Computed values

With DFT-PBEsol, we obtain for In₃GaAl₂P₆ (No. 156) (+3.38% shear strain between [11-20] and [0001]) an electron band mass of 0.13 m_e.

Calculations on Ga₅Al₃N₈ (No. 8) (+2.4% biaxial strain in the (001) plane, other dimensions held) with DFT (LDA) yield an electron band mass of 0.20 m_e.

With DFT (LDA), we obtain for Zn₂SeTe (No. 156) an electron band mass of 0.08 m_e.

Calculations on LiHTaNbO6 (R3) with mBJ yield an electron band mass of 1.96 m_e.